DFT results

PtCoO2(0001) (R-3m)/Mg2Sn(111) (Fm-3m) stack
functional: r2SCAN+rVV10
minimum interfacial distance: 2.59 Å
interface dipole barrier: 2.26 eV

V2AlC(0001) (P6_3/mmc)/ZnO(11-20) (P6_3mc) stack
functional: r2SCAN+rVV10
minimum interfacial distance: 1.98 Å
interface dipole barrier: 0.24 eV